Calculated properties

NaH2I (#59)
functional: r²SCAN+rVV10
formation energy from the elements: -0.69 eV/atom

InAl4S7 (#31)
functional: r²SCAN
formation energy from the elements: -1.09 eV/atom

MgRh14Ir (#123)
functional: r²SCAN
formation energy from the elements: -0.07 eV/atom

LiAgIn2Te4 (#121)
functional: r²SCAN+rVV10
formation energy from the elements: -0.53 eV/atom

RhPt2Au (#99)
functional: r²SCAN
formation energy from the elements: 0.05 eV/atom

MgNiSn2 (Cmmm)
functional: r²SCAN
formation energy from the elements: -0.12 eV/atom

LaPd6Sb3 (#1)
functional: r²SCAN
formation energy from the elements: -0.58 eV/atom

AuZn3 (#194)
functional: r²SCAN
formation energy from the elements: -0.16 eV/atom
measured: AuZn3 (Pm-3n): formation enthalpy -93.8 kJ/mol, or -0.243 eV/atom (298 K)

V2RuRh (#38)
functional: r²SCAN
formation energy from the elements: -0.36 eV/atom

KNaTeBr6 (#149)
functional: r²SCAN+rVV10
formation energy from the elements: -1.05 eV/atom

V2Rh3Pt3 (#6)
functional: r²SCAN
formation energy from the elements: -0.48 eV/atom

Ba3PaV2O9 (#8)
functional: r²SCAN+U
formation energy from the elements: -3.22 eV/atom

Nb2AlB6 (#191)
functional: r²SCAN
formation energy from the elements: -0.49 eV/atom

MnCo4Zn (#12)
functional: r²SCAN
formation energy from the elements: -0.06 eV/atom

YAu2Ga (#194)
functional: r²SCAN
formation energy from the elements: -0.74 eV/atom

InTe5 (#8)
functional: r²SCAN+rVV10
formation energy from the elements: -0.08 eV/atom